Calculated properties

Q: What does r2SCAN+rVV10 give for triclinic Hg₃V₂O₈ (#2)?
A: The shear modulus G is 22.9 GPa and the elastic modulus is 61.7 GPa.